DFT results

- Ac4N2O2Se (C2/m): TM (remark: doubtful: the cell and its end members may not have kept one structure) mixing enthalpy with respect to C2/m Ac4N2O3 and C2/m Ac4N2Se3 73.08 meV atom⁻¹